Computed values

Q: What does detailed balance with unit sticking on rev-vdW-DF2 give for SiCl3N(CH3)2 on Si-terminated tetragonal MoSi2(112) (remark: this method missed its lab check on binding energies)?
A: The desorption rate constant at 200 °C, log10(k/s⁻¹) is 9.0, the desorption rate constant at 300 °C, log10(k/s⁻¹) is 10.6 and the desorption rate constant at 400 °C, log10(k/s⁻¹) is 11.7.